Simulation summary

With RPBE on rescaled r2SCAN geometries, we obtain for an unsupported (001) film with a thickness of 0.57 nm, made of TaP (I4₁md) (4 atomic layers thick, inequivalent surfaces, Ta-terminated top covered by an ordered chlorine overlayer at 9 atoms nm⁻²) (remark: this method missed its lab check on elements' work functions) a work function (mean of the top and bottom faces) of 5.08 eV.

With DD-RSH-CAM, we obtain for a substitutional vanadium impurity at the Al site in ordered Sc₀.₁₂₅Al₀.₈₇₅N (Cm) (ordered alloy, Wyckoff position 2a, coordinated by 4 N at an average distance of 1.91 Å) a distance from the V atom to its nearest neighbour, N (charge -1) of 2.03 Å, a displacement of the V atom from the lattice site (charge -1) of 0.11 Å, a distance from the V atom to its nearest neighbour, N (charge -2) of 2.12 Å and a displacement of the V atom from the lattice site (charge -2) of 0.14 Å.

Calculations on Ga on Sn's site next to Zn on Sn's site in rutile SnO2 (P42/mnm) (charge -2, spin 1/2, about Cs symmetry, nucleus: Sn with 6 O at 2.01 to 2.09 Å, 4.74 Å from the atom with the most spin) with DD-PBE0 on HSE06 geometries yield a net spin on the atom (in its Voronoi cell) of -0.001 electrons.

With r2SCAN+rVV10, we obtain for an O vacancy near the interface of amorphous Al2O3 on amorphous SiO2 (0.9 Å into the amorphous SiO2 from interface 1, total charge 0, reaction: Si-Si + H2O → Si-OH + H-Si) (remark: one path at one site in one model; an end point may not be fully relaxed; more than one step, with one saddle converged; not checked against measurements) an energy of the transition state relative to the neutral site alone and H2O in the gas of 1.41 eV.

With ωB97M-V/SMD//B3LYP-D4 with no outer waters, we obtain for the neutral complex [Ge(C₃H₂O₄)(H₂O)] in water (trigonal pyramidal, singlet, ligand bound by 2 carboxyl O; ligand, in any protonation state: malonate) a Wiberg bond order from Ge to the ligand's carboxyl O of 0.62 and a Wiberg bond order from Ge to water of 0.41.

Calculations on Cuᵢ-La_Hf in monoclinic HfO₂ (P2₁/c) (total spin moment of 0 μB in the +2 charge state and 1 μB in the +1 charge state, with a metastable structure in the +1 charge state) with HSE yield a mass-weighted displacement ΔQ between the charge states (+2/+1) of 2.05 amu^½ Å and a largest displacement of an atom between the charge states (+2/+1) of 0.11 Å.

Calculations on the etch step (*N)2(*NH)Si(NH2) + HF(g) + H2O(g) → (*N)2SiF(NH2)···*NH2 + H2O(g) (HF adding across the Si-N back bond (to *NH), with H2O as the proton's relay) on β-Si3N4(0001) with 6.0 NH2 and 6.0 NH per nm² (1.50 nm² cell) with ωB97M-V//r2SCAN+rVV10 with a CCSD(T) cluster correction (remark: r2SCAN+rVV10 missed its lab check on barriers; a lower path may exist) yield an activation barrier (from the adsorbed state) of 1.50 eV, a transition-state energy (relative to the separated reactants) of 0.22 eV and a reverse barrier (from an intermediate) of 0.66 eV.

Calculations on Zr-site Hf in amorphous ZrB₂ (site-averaged) with r²SCAN (remark: a learned potential made the glass) yield a Bader charge of Hf of 1.54 e, a Bader volume of Hf of 13.6 Å³, a magnetic moment of Hf of 0 μB and a distance from Hf to its nearest atom of 2.40 Å.

Calculations on Taᵢ in ordered Ga₀.₂₅Al₀.₇₅P (P4̄3m) (alloy with an ordered atomic arrangement) with HSE (remark: a lower state may be missing; this method missed its lab check on levels) yield a zero phonon line (electron capture at charge +2) of 1.24 eV, a relaxation energy (electron capture at charge +2) of 0.19 eV, a mean phonon energy (electron capture at charge +2) of 34 meV, a lower bound on the Huang Rhys factor (electron capture at charge +2) of 5.4, a classical barrier to nonradiative capture (electron capture at charge +2) of 1.48 eV and an emission peak if radiative (electron capture at charge +2) of 1.05 eV.

Calculations on the aqueous conversion of [Ce(C3H2O4)2(OH)(H2O)2]²⁻ (distorted pentagonal bipyramidal, doublet, ligand bound by 4 carboxyl O) to [Ce(C3H2O4)2(OH)(H2O)]²⁻ (octahedral, doublet, ligand bound by 4 carboxyl O) (balanced by liquid water; ligand, in any protonation state: malonate) with PBE0-D3(BJ)/SMD//B3LYP-D4 with no outer waters (remark: not checked against measurements) yield a standard Gibbs energy change at 25 °C of -8.1 kJ/mol.

With HSE06 on r2SCAN+rVV10 geometries, we obtain for (Ca, Sn) co-doped layered hexagonal AlN with 8.33% Ca and 8.33% Sn on the cation sites, layers held flat (cell and ions relaxed to zero stress, single Al₄₀Ca₄Sn₄N₄₈ SQS cell) (remark: not checked against measurements) an energy relative to the wurtzite phase of 241.3 meV per formula unit.

With r2SCAN+rVV10//rev-vdW-DF2, we obtain for the elementary step Rh(CH₂CHCH₂)₃* + O* → Rh(CH₂CHCH₂)₂(CH₂CHCH)* + OH* on Rh(111) (remark: this method puts whole depositions too far uphill; the slab's lower magnetic state isn't used) a reaction energy (each species adsorbed separately) of -1.71 eV.

Calculations on a C atom (in C5H7O2, which has no bond to the surface; bonded to O and 2 C; one of 2 alike) of reacted acetylacetone (enol) (split into C5H7O2 (with no bond to the surface) and H (on N)) on AlN(101̄0) with one NH₂ on each surface Al atom and one H on each surface N atom (areal coverage of 1.08 per square nanometer) with r2SCAN+rVV10 (remark: other products may be lower) yield a bond length C-O of 1.27 Å, a shortest bond length C-C of 1.40 Å, a longest bond length C-C of 1.51 Å and a height above the adsorbate-free surface's top heavy atom of 2.0 Å.

With r²SCAN, we obtain for Hf on Si's site paired with one Si vacancy in HfSi2 (Cmcm) (remark: this method missed its lab check on diffusion in compounds; the path runs obliquely to this direction) a migration barrier (along a) of 1.35 eV, an activation energy of diffusion, formation plus migration (along a, stoichiometric crystal at 300 °C) of 5.42 eV and a migration barrier counted from the lowest metastable state on its path (along a) of 1.22 eV.

With HSE, we obtain for a three-Si-backbonded C dangling bond plus NH₂ near the interface between SiO₂ and the polar faces of 4H-SiC (depth 1.0 Å in the 4H-SiC, SiO₂ on C-face (0001̄), interface 2) (remark: one site in one model; its depth differs with its charge) a net spin moment (charge state 0) of 0.00 μB.

With r2SCAN+rVV10, we obtain for the reaction Mg-O + HF → Mg-F + H-O of one molecule with one Mg-O bond in amorphous CaMgSi2O6 (at one 1.92 Å bond picked as typical, with the attacked Mg bonded to 4 O, and the leaving O to 1 Si, 1 Mg and 1 Ca at angles of 128° and 133° to the bond) (remark: a learned potential made the glass; other bonds change too; the molecule falls apart with no barrier; the attacked bond doesn't fully break) a zero-point correction to the reaction energy (from the free gas and the empty glass) of 0.12 eV.

Calculations on an AbbA CbbC bilayer of GaSe-type In₂SSe with an S/S interface, atomic planes Se-In-In-S-S-In-In-Se from the bottom (atomic planes listed from the bottom, A/B/C for anions and a/b/c for cations) with optB86b-vdW (remark: not checked against measurements) yield a valence band maximum relative to the vacuum above of -5.919 eV and a conduction band minimum relative to the vacuum above of -4.750 eV.

With HSE, we obtain for P_In in ZB InP (total spin moment of 0 μB in the +2 charge state and 1 μB in the +1 charge state) (remark: from an extrapolated curve; such barriers missed their lab check, and real ones can be far lower) a classical capture barrier from the configuration-coordinate curves (electron capture at charge +2) of 0.02 eV.

Calculations on the reaction O-Zr(NEtMe)3* + NH3 → O-Zr(NH2)(NEtMe)2* + HNEtMe (co-reactant's ligand exchange; following O-H* + Zr(NEtMe)4 → O-Zr(NEtMe)3* + HNEtMe; the grafted Zr is bonded to one O and one OH of the surface) on α-cristobalite SiO₂(101) terminated by 4.9 non-geminal single silanol groups per nm² (periodic surface cell, 1.63 nm²) with ωB97M-V//r2SCAN+rVV10 (remark: r2SCAN+rVV10 missed its lab check on barriers; a lower path may exist; the path ends above the lowest product, and the step's own rise may be far lower) yield an overall barrier (largest rise from any state to a later one, desorption included) of 1.30 eV.

With DD-PBE0 on HSE06 geometries, we obtain for V_Ga-S_P in zinc blende GaP (F4̄3m) (charge 0, spin 1, about C3v symmetry, nucleus: Ga with 4 P at 2.34 to 2.37 Å, 2.34 Å from the atom with the most spin, mean of 3 alike) (remark: the isotropic part lacks core polarization) an isotropic ⁶⁹Ga hyperfine coupling a of -19.3 MHz and an axial ⁶⁹Ga hyperfine coupling b (A∥ = a + 2b) of 0.89 MHz.

With HSE, we obtain for Rh on Ba's site in rhombohedral BaTiO3 (R3m) a distance from the Rh atom to its nearest neighbour, O (charge 0) of 1.99 Å, a displacement of the Rh atom from the lattice site (charge 0) of 1.39 Å, a distance from the Rh atom to its nearest neighbour, O (charge -1) of 2.06 Å and a displacement of the Rh atom from the lattice site (charge -1) of 1.64 Å.

Calculations on randomly placed Co atoms on Ru sites in Ru (P63/mmc) (3.1 per 100 lattice sites, begun with parallel moments) with GGA-PBEsol yield a rough share of the projected density of states at the Fermi level (on Ru) of 94 % and a rough share of the projected density of states at the Fermi level (on Co) of 6 %.

With optB88-vdW//rev-vdW-DF2, we obtain for the reaction MoO2(acac)2* → MoO2(acac)* + acac* on Mo(321) precovered with 1.2 acac per nm² (1.67 nm² cell, acac: acetylacetonate) (remark: the same calculation in rev-vdW-DF2 missed its lab check on clean surfaces' barriers; the barrier may be far too high, as the path may not begin at the reactant's lowest pose; DFT didn't follow the whole path) an activation barrier from the adsorbed reactant of 0.36 eV and an energy of the transition state relative to the gas-phase reactant of -5.75 eV.

Calculations on a KNbO₃(001) thin-film capacitor (polar tetragonal P4mm phase) with Co-terminated CoAl(001) electrodes at zero bias (short circuit) (16 cation planes thick, ending in NbO2 below and KO above, CsCl-type CoAl strained to fit the film, abrupt single-domain model, polarized toward the top interface, reached by spontaneous reversal from the opposite polarity, at the interface that the polarization points away from) with r2SCAN+rVV10 (remark: not checked against measurements) yield an areal density of contacts from the film's O to the electrode's Co of 12.7 per nm², a shortest length of contacts from the film's O to the electrode's Co of 1.89 Å, a mean length of contacts from the film's O to the electrode's Co of 1.89 Å, an areal density of contacts from the film's Nb to the electrode's Co of 25.4 per nm², a shortest length of contacts from the film's Nb to the electrode's Co of 2.78 Å and a mean length of contacts from the film's Nb to the electrode's Co of 2.78 Å.